First-principles data

Crystal & Space group & Case & Functional & Remark & Result \\
\hline
Na$_{32}$Mn$_7$GaO$_{32}$ & P1, triclinic & - & r2SCAN+U & - & bulk modulus 57 GPa \\
Ta$_2$V$_3$Si & P6$_3$/mmc, hexagonal & (0001) slab & GGA-PBEsol & - & surface energy 2.97 J/m2 \\
KAlSb$_4$ & Pnma, orthorhombic & - & r2SCAN+rVV10 & - & volume 32.9 Å³/atom \\
Sc$_2$Fe$_3$Si & P6$_3$/mmc, hexagonal & (20-23) slab & r²SCAN & - & surface energy 2.10 J/m2 \\
CaZn2As2 & P-3m1 & - & r²SCAN & - & shear modulus 41 GPa; Young's modulus 102 GPa \\
Aurivillius-phase SBTi & Cmc2$_1$, orthorhombic & - & r²SCAN & - & shear modulus 56 GPa; Young's modulus 138 GPa \\
Ca$_7$TiSn$_4$Se$_{16}$ & C2/m, monoclinic & - & r²SCAN & - & energy of formation -1.41 eV/atom \\
Zn4Sn3MoP16O48 & P1 & - & PBE0 & - & energy of formation -2.07 eV/atom \\
AgGa5Se8 & P-42m & - & DD-RSH-CAM with spin-orbit coupling & - & calculated band gap 1.83 eV \\
indium metaphosphate & Cc, monoclinic & - & r2SCAN+rVV10 & - & net moment 0.00 μB/atom \\
CaNi & R-3m, rhombohedral & - & r2SCAN+rVV10 & the magnetic order is undecided & largest atomic moment 0.15 μB; magnetisation 0.03 T; size of the spin polarisation at Fermi level 30 %; lead of parallel spins over the best other order 0.0 meV per magnetic atom \\
ordered Ba$_2$Ge$_{0.5}$Si$_{0.5}$S$_4$ & Pmc2$_1$, orthorhombic & - & r²SCAN & - & density 3.98 g/cm³; energy above competing phases 14 meV/atom; cohesive energy 4.67 eV/atom \\
Mg31RuC48 & Cm & - & r²SCAN & - & shear modulus 69 GPa; Young's modulus 173 GPa \\
L12 Cu3Au & Pm-3m & (111) surface & the study of adsorption in HSE06 (starting from r2SCAN's structures) & - & adsorption energy of S by HSE06 -0.906 eV \\
Ho2TeSe2 & Immm & - & HSE & 4f levels left out & calculated band gap 2.03 eV \\
Tm7Ta8MnC16 & P-1, No. 2 & - & r²SCAN & 4f moments left out; the magnetic order is undecided & largest atomic moment 3.14 μB; magnetisation 0.00 T; size of the spin polarisation at Fermi level 0.00 %; lead of parallel spins over the best other order -2 meV per magnetic atom \\
AgScS$_2$ & R3m, rhombohedral & - & r2SCAN+rVV10 & - & bulk modulus 77 GPa \\
Hg$_8$Zn$_3$CoTe$_{12}$ & P1, triclinic & (011) slab & r2SCAN+rVV10 & - & surface energy 0.31 J/m2 \\
CaWF$_6$ & R-3, rhombohedral & - & r²SCAN & the magnetic order is undecided & largest atomic moment 0.94 μB; magnetisation 0.17 T; lead of parallel spins over the best other order 0.0 meV per magnetic atom \\
Zr3SnO8 & P2 & - & G0W0 from r2SCAN (with r2SCAN's spin-orbit coupling added) & - & calculated least direct gap by G0W0 with spin-orbit coupling 5.81 eV; calculated excess of the least direct gap over the band gap by G0W0 with spin-orbit coupling 0.13 eV \\
Ba$_2$Ni$_2$Zn & R-3m, rhombohedral & (0001) slab & r²SCAN & - & work function 2.53 eV \\
PtSnTe & P2$_1$3, cubic & - & HSE & - & calculated band gap 0.27 eV \\
HfRhGe & Pnma & (201) surface & r²SCAN & - & surface energy 2.05 J/m2 \\
Ca$_3$Ag$_3$Zn$_8$ & Immm, orthorhombic & (013) slab & r2SCAN+rVV10 & - & work function 3.25 eV \\